Simulation summary

Within WC, orthorhombic SrZrO₃ (SZO) [Imma, no. 74] (remark: doubtful: it includes the strain energy of another functional's geometry) is found to have a total energy with respect to the Pm3̄m structure of -51.22 meV/atom. tetragonal VMnAs [P4/nmm, no. 129] ((100) in-plane biaxial strain of +0.75%) was studied in DFT (PBEsol) (remark: doubtful: the cells may differ in a second way, such as a distortion that only some of them made, so their differences needn't come from the stated change), where its net magnetic moment μ equals 0.7 μB/atom. 2H-tungsten ditelluride ((0001) in-plane biaxial strain of -4.5%) was studied in rev-vdW-DF2, where its out-of-plane strain normal to (0001) equals 2.373 %. tetragonal PbZnSSe [P4/mmm, no. 123] was studied in PET-OMat-S (machine-learned potential), where its c44 equals 20.41 GPa, its Poisson's ratio from the Hill-averaged bulk and shear moduli equals 0.289, its speed of sound (longitudinal, polycrystalline) equals 3.640 km s⁻¹, its transverse elastic wave velocity in the polycrystal equals 1.984 km s⁻¹ and its θ_D from the mean sound velocity equals 228.0 K. Within DFT (PBE), SrGaGeH [P3m1] (-1% biaxial strain in the (10-10) plane) is found to have a strain energy of 1.579 meV/atom and an average in-plane normal stress (+ tensile, − compressive) of -1.016 GPa. tetragonal Al₂Sn [I4/mmm, no. 139] was studied in rev-vdW-DF2 (remark: doubtful: it relaxed to a cell whose proportions differ from the given one's by over 8%; without LO-TO splitting), where its highest optical phonon frequency at Γ equals 224 cm-1. Within DFT (PBEsol), monoclinic ZrSi₅C₃Ge₃ [Pm, no. 6] is found to have a calculated E_gap of 0.0 eV. Fe4CoMnNi2 [P4/mmm] was studied in DFT (PBE), where its net magnetic moment μ equals 2.0 μB/atom.